Calculations on LiSr2As (space group R3m) with r2SCAN+rVV10 yield a degree of current spin polarization (negative when minority-spin dominated) of 0.00 %, a Fermi velocity (RMS average) of 2.43 10⁵ m/s, a lowest plasma frequency ω$_p$ along any direction of 0.21 eV and a maximum directional plasma frequency ω$_p$,max of 0.47 eV.
Calculations on AgSe (space group F$\bar{4}$3m, no. 216) with DFT-r2SCAN yield a degree of current spin polarization (negative when minority-spin dominated) of 0.00 %, a lowest plasma frequency ω$_p$ along any direction of 5.17 eV, a maximum directional plasma frequency ω$_p$,max of 5.17 eV, a resistivity scaling figure of merit ρ$_0$ × λ of 10.3 10⁻¹⁶ Ω m², a resistivity times electron mean free path along the axis where the product is smallest of 10.3 10⁻¹⁶ Ω m² and a resistivity scaling figure of merit ρ$_0$ × λ (worst axis) of 10.3 10⁻¹⁶ Ω m².
With DFT-r2SCAN, we obtain for calcium diazenide (CaN$_2$) (space group I4/mmm, no. 139) a degree of current spin polarization (negative when minority-spin dominated) of 0.00 %, a lowest plasma frequency ω$_p$ along any direction of 0.72 eV, a maximum directional plasma frequency ω$_p$,max of 1.49 eV, a resistivity scaling figure of merit ρ$_0$ × λ of 127.5 10⁻¹⁶ Ω m², a resistivity times electron mean free path along the axis where the product is smallest of 77.2 10⁻¹⁶ Ω m² and a resistivity scaling figure of merit ρ$_0$ × λ (worst axis) of 189.1 10⁻¹⁶ Ω m².
Calculations on Zn$_3$GaAl$_4$ (space group P3m1, no. 156) with DFT-r2SCAN yield a degree of current spin polarization (negative when minority-spin dominated) of 0.00 %, a lowest plasma frequency ω$_p$ along any direction of 8.46 eV, a maximum directional plasma frequency ω$_p$,max of 8.84 eV, a resistivity scaling figure of merit ρ$_0$ × λ of 8.7 10⁻¹⁶ Ω m², a resistivity times electron mean free path along the axis where the product is smallest of 8.6 10⁻¹⁶ Ω m² and a resistivity scaling figure of merit ρ$_0$ × λ (worst axis) of 8.8 10⁻¹⁶ Ω m².
With DFT-r2SCAN, we obtain for Mg$_3$Hg (space group Pm$\bar{3}$m, no. 221) a degree of current spin polarization (negative when minority-spin dominated) of 0.00 %, a lowest plasma frequency ω$_p$ along any direction of 7.81 eV, a maximum directional plasma frequency ω$_p$,max of 7.81 eV, a resistivity scaling figure of merit ρ$_0$ × λ of 10.0 10⁻¹⁶ Ω m², a resistivity times electron mean free path along the axis where the product is smallest of 10.0 10⁻¹⁶ Ω m² and a resistivity scaling figure of merit ρ$_0$ × λ (worst axis) of 10.0 10⁻¹⁶ Ω m².
Calculations on Sm6Ni20As13 (space group P-6) with r2SCAN+rVV10 yield a degree of current spin polarization (negative when minority-spin dominated) of 0.00 %, a Fermi velocity (RMS average) of 1.95 10⁵ m/s, a lowest plasma frequency ω$_p$ along any direction of 1.45 eV, a resistivity scaling figure of merit ρ$_0$ × λ of 26.0 10⁻¹⁶ Ω m², a resistivity times electron mean free path along the axis where the product is smallest of 14.5 10⁻¹⁶ Ω m² and a resistivity scaling figure of merit ρ$_0$ × λ (worst axis) of 43.3 10⁻¹⁶ Ω m².
With DFT-r2SCAN, we obtain for Cu2In3Al (space group P4/mmm) a degree of current spin polarization (negative when minority-spin dominated) of 0.00 %, a lowest plasma frequency ω$_p$ along any direction of 7.54 eV, a maximum directional plasma frequency ω$_p$,max of 8.10 eV, a resistivity scaling figure of merit ρ$_0$ × λ of 10.2 10⁻¹⁶ Ω m², a resistivity times electron mean free path along the axis where the product is smallest of 9.7 10⁻¹⁶ Ω m² and a resistivity scaling figure of merit ρ$_0$ × λ (worst axis) of 11.1 10⁻¹⁶ Ω m².
With r2SCAN+rVV10, we obtain for Sr$_2$GaGeO$_6$ (space group Fm$\bar{3}$m, no. 225) a degree of current spin polarization (negative when minority-spin dominated) of -96 %, a Fermi velocity (RMS average) of 2.44 10⁵ m/s, a lowest plasma frequency ω$_p$ along any direction of 2.16 eV, a resistivity scaling figure of merit ρ$_0$ × λ of 27.7 10⁻¹⁶ Ω m², a resistivity times electron mean free path along the axis where the product is smallest of 27.7 10⁻¹⁶ Ω m² and a resistivity scaling figure of merit ρ$_0$ × λ (worst axis) of 27.7 10⁻¹⁶ Ω m².
With r2SCAN+rVV10, we obtain for KIn$_3$Cl$_6$ (space group Pmc2$_1$, no. 26) a degree of current spin polarization (negative when minority-spin dominated) of 0.00 %, a Fermi velocity (RMS average) of 5.88 10⁵ m/s, a lowest plasma frequency ω$_p$ along any direction of 2.34 eV, a resistivity scaling figure of merit ρ$_0$ × λ of 47.8 10⁻¹⁶ Ω m², a resistivity times electron mean free path along the axis where the product is smallest of 42.7 10⁻¹⁶ Ω m² and a resistivity scaling figure of merit ρ$_0$ × λ (worst axis) of 54.2 10⁻¹⁶ Ω m².
With DFT-r2SCAN, we obtain for B$_2$CN (space group Amm2, no. 38) a degree of current spin polarization (negative when minority-spin dominated) of 0.00 %, a lowest plasma frequency ω$_p$ along any direction of 1.34 eV, a maximum directional plasma frequency ω$_p$,max of 7.48 eV, a resistivity scaling figure of merit ρ$_0$ × λ of 12.5 10⁻¹⁶ Ω m², a resistivity times electron mean free path along the axis where the product is smallest of 5.6 10⁻¹⁶ Ω m² and a resistivity scaling figure of merit ρ$_0$ × λ (worst axis) of 114.0 10⁻¹⁶ Ω m².
Calculations on AgZn$_3$ (space group Pm$\bar{3}$m, no. 221) with DFT-r2SCAN yield a degree of current spin polarization (negative when minority-spin dominated) of 0.00 %, a lowest plasma frequency ω$_p$ along any direction of 9.41 eV, a maximum directional plasma frequency ω$_p$,max of 9.41 eV, a resistivity scaling figure of merit ρ$_0$ × λ of 8.4 10⁻¹⁶ Ω m², a resistivity times electron mean free path along the axis where the product is smallest of 8.4 10⁻¹⁶ Ω m² and a resistivity scaling figure of merit ρ$_0$ × λ (worst axis) of 8.4 10⁻¹⁶ Ω m².
Calculations on TiNiZn$_2$ (space group Fm$\bar{3}$m, no. 225) with DFT-r2SCAN yield a degree of current spin polarization (negative when minority-spin dominated) of 0.00 %, a lowest plasma frequency ω$_p$ along any direction of 3.07 eV, a maximum directional plasma frequency ω$_p$,max of 3.07 eV, a resistivity scaling figure of merit ρ$_0$ × λ of 16.8 10⁻¹⁶ Ω m², a resistivity times electron mean free path along the axis where the product is smallest of 16.8 10⁻¹⁶ Ω m² and a resistivity scaling figure of merit ρ$_0$ × λ (worst axis) of 16.8 10⁻¹⁶ Ω m².
Calculations on TiWN2 (space group P4/mmm) with DFT-r2SCAN yield a degree of current spin polarization (negative when minority-spin dominated) of 0.00 %, a lowest plasma frequency ω$_p$ along any direction of 8.26 eV, a maximum directional plasma frequency ω$_p$,max of 8.81 eV, a resistivity scaling figure of merit ρ$_0$ × λ of 5.0 10⁻¹⁶ Ω m², a resistivity times electron mean free path along the axis where the product is smallest of 4.8 10⁻¹⁶ Ω m² and a resistivity scaling figure of merit ρ$_0$ × λ (worst axis) of 5.4 10⁻¹⁶ Ω m².
Calculations on Au$_2$Cd$_3$ (space group P$\bar{3}$m1, no. 164) with r2SCAN+rVV10 yield a degree of current spin polarization (negative when minority-spin dominated) of 0.00 %, a Fermi velocity (RMS average) of 11.66 10⁵ m/s, a lowest plasma frequency ω$_p$ along any direction of 7.16 eV, a resistivity scaling figure of merit ρ$_0$ × λ of 10.9 10⁻¹⁶ Ω m², a resistivity times electron mean free path along the axis where the product is smallest of 10.7 10⁻¹⁶ Ω m² and a resistivity scaling figure of merit ρ$_0$ × λ (worst axis) of 11.3 10⁻¹⁶ Ω m².
With DFT-r2SCAN, we obtain for Ti$_3$NiN (space group Cmcm, no. 63) a degree of current spin polarization (negative when minority-spin dominated) of 0.00 %, a lowest plasma frequency ω$_p$ along any direction of 2.81 eV, a maximum directional plasma frequency ω$_p$,max of 3.55 eV, a resistivity scaling figure of merit ρ$_0$ × λ of 15.4 10⁻¹⁶ Ω m², a resistivity times electron mean free path along the axis where the product is smallest of 12.4 10⁻¹⁶ Ω m² and a resistivity scaling figure of merit ρ$_0$ × λ (worst axis) of 18.3 10⁻¹⁶ Ω m².
With DFT-r2SCAN, we obtain for TaReMnB2 (space group P4/mbm) a degree of current spin polarization (negative when minority-spin dominated) of 0.00 %, a lowest plasma frequency ω$_p$ along any direction of 1.72 eV, a maximum directional plasma frequency ω$_p$,max of 2.83 eV, a resistivity scaling figure of merit ρ$_0$ × λ of 24.7 10⁻¹⁶ Ω m², a resistivity times electron mean free path along the axis where the product is smallest of 20.0 10⁻¹⁶ Ω m² and a resistivity scaling figure of merit ρ$_0$ × λ (worst axis) of 45.7 10⁻¹⁶ Ω m².